Simulation summary

[PET-OMat-S (machine-learned potential)] monoclinic intermetallic Fe7Ni (space group C2/m): lowest zone-centre optic mode frequency (negative when imaginary) = 115.9 cm-1
[PBE+D3(BJ)] monoclinic P4S3Se3 (space group Cm): mean atomic volume = 19.9 Å^3/atom